First-principles data

Ga4PbSi (R3m) by vdW-DF-cx => formation energy 0.13 eV atom⁻¹